Simulation summary

monoclinic BiLuLi$_{2}$Te$_{4}$ [#10]
functional: AM05
volume: 28.0 Å³ per atom